Calculated properties

crystal; space group; case; theory; remark; axial ¹⁹⁵Pt hyperfine coupling b (A∥ = a + 2b) [MHz]
4H-SiC; P63mc; Pt on Si's site, 4H polytype, charge -1, spin 3/2, on the hexagonal site of Si, about C3v symmetry, nucleus: Pt with 4 C at 2.07 to 2.09 Å, part of the defect and with the most spin; HSE06 hybrid DFT; "transition-metal guests' couplings missed their lab check; the orbital term is left out, and may be large"; -6.91